Simulation summary

| compound | symmetry | method | V/N [A^3/atom] |
|---|---|---|---|
| W5Ti4 | I4/mmm, tetragonal | EAM (force field) | 16.6 |
| Bi2FeNb6 | P-62m, hexagonal | MACE-MPA-0 (machine-learned potential) | 18.9 |